Crystal  Space group  Case  Theory  Remark  Result
Sr4Sb2Te  I-42d  -  r²SCAN+rVV10  -  calculated density 4.87 g/cm³; signed distance to the hull of all other phases (positive above) -33 meV/atom; E_coh 3.78 eV atom⁻¹
V-Pd compound V4Pd21  I4/m  -  r²SCAN  -  mean atomic volume 14.7 Å^3/atom
Li3Mo4O5N3  C2/m  -  r²SCANh  -  net spin moment 0.00 μ_B/atom
NaLiHgGe  P21/m  (011) surface  r²SCAN+rVV10  perhaps lowered by a distortion  specific surface energy 0.61 J m⁻²
Co2Ni4B (cobalt nickel boride)  P4/mbm  -  r²SCAN  the magnetic order is undecided  net spin moment 0.00 μ_B/atom
TiNbF6 (titanium niobium fluoride)  P-1  -  r²SCAN+U  -  bulk modulus B0 8 GPa
Cu2NbSbO6  C2/m  -  SCAN  -  formation energy from the elements -1.62 eV atom⁻¹
TiVCrC (titanium vanadium chromium carbide)  P4/nmm  (001) surface  r²SCAN  -  electron work function 3.97 eV